Computed values

CdAs in P6$_3$/mmc by optB86b-vdW (remark: doubtful: it includes the strain energy of another functional's geometry) -> energy relative to the Pbca structure 216.1 meV/atom
PdS$_2$ in P6$_3$/mmc by optB86b-vdW (remark: doubtful: it includes the strain energy of another functional's geometry) -> energy relative to the Pbca structure 360.6 meV/atom